First-principles data

- FeNi3B2 (Fmm2): AM05 (remark: not the ground state; doubtful: it includes the strain energy of another functional's geometry) energy of formation -0.3 eV per atom
- La2PtCu (Amm2): r2SCAN longest distance from Cu to its first shell of neighbours 3.199 Å
- Cs2NaInI4 (P2/m): PET-OMat-S+D3(BJ) (machine-learned potential) energy of formation -1.4 eV per atom
- GeHgRb$_{2}$Se$_{4}$ (I$\bar{4}$2m), -1.5% (100) biaxial strain: PBEsol+D3(BJ) energy relative to the unstrained cell 2.585 meV/atom, mean in-plane stress, positive in tension -1.018 GPa
- Tl2ICl (Amm2): rVV10 (remark: doubtful) longest distance from Tl to its first shell of neighbours 3.811 Å
- WZr$_{5}$ (C2/m): PBEsol (remark: without LO-TO splitting) top optical phonon 198 cm⁻¹
- CsNaCdS2 (I-4m2): LDA+U static permittivity 11
- inverse Heusler Mn$_{2}$RuSn: LDA (VWN) density of states within about 0.2 eV of the Fermi level 1.361 states/eV per atom, mean Fermi velocity 1.595 10⁵ m/s, spin polarisation near the Fermi level -37.03 %, largest spin moment on one atom 3.227 μB
- zinc titanium nitride (I$\bar{4}$2d): PBEsol hole mass (harmonic mean over directions) 0.926 m_e, shear modulus (Hill average) 57.93 GPa, Young's modulus (Hill average) 156.2 GPa, elastic constant C11 218.8 GPa, elastic constant C12 140.3 GPa
- MoTiZn$_{4}$ (F$\bar{4}$3m): r2SCAN energy of formation -0.2 eV per atom
- HfScPdAu3 (Imm2): HISS volume 18 Å³ per atom
- GaMoY (P4/nmm): r2SCAN lowest optical phonon at the zone centre (negative if imaginary) 104.2 cm⁻¹
- hexagonal La2O3 (P-3m1), +3.6% shear strain between [1-100] and [0001]: LDA energy relative to the unstrained cell 4.493 meV/atom, shear stress 2.566 GPa
- AgB (I4/mmm): SevenNet-l3i5 (machine-learned potential) lowest optical phonon at the zone centre (negative if imaginary) -158.2 cm⁻¹
- Co$_{2}$LaSiSn (I4mm), in the LaCo$_{2}$SiGe lattice: PET-OMat-S (machine-learned potential) lowest optical phonon at the zone centre (negative if imaginary) 145.2 cm⁻¹
- Cs$_{3}$KLi$_{2}$P$_{2}$ (Pm), under +1.12% shear between [001] and [010]: PET-OMAD-S (machine-learned potential) energy relative to the unstrained cell 0.114 meV/atom, shear stress 0.095 GPa